## ScGaGeSiO7 (P1), B substituting for Ge, 1 in 4
DFT (r2SCAN) results
substitutional energy: 0.50 eV

## HfZrSe2Te2 (P3m1), As substituting for Se (next to 3 Hf), 1 in 8
PBE+D3(BJ) results
substitutional energy: 1.53 eV